First-principles data

1. Ba$_{2}$S$_{4}$Sn (P2$_{1}$/c): r2SCAN+rVV10 formation energy -1.71 eV per atom
2. trivanadium tetrasulfide (C2/m): DFT-r2SCAN formation energy -1.30 eV per atom